First-principles data

Cu2O(100) with 5.6 bridging OH per nm² (a model of copper's native oxide) versus amorphous HfO2 with 6.7 OH per nm², initial uptake of tetrakis(dimethylamido)hafnium after the inhibitor butylphosphonic acid (100 Pa; a full layer wherever it stays), precursor at 10 Pa / transition-state theory on rev-vdW-DF2//r2SCAN+rVV10 (no better than guessing on published processes) (remark: this method missed its lab check on sticking probabilities; first steps on ideal surfaces, not a film's selectivity; one patch of a glass that a learned potential made; this approach missed its lab check on selectivity; uptake on HfO2 is rough; uptake on oxidised Cu may be too low) / log₁₀ of the uptake-rate ratio of oxidized Cu to HfO2 at 150 °C -62.7 / log₁₀ of the uptake-rate ratio of oxidized Cu to HfO2 at 250 °C -50.3 / log₁₀ of the uptake-rate ratio of oxidized Cu to HfO2 at 350 °C -41.8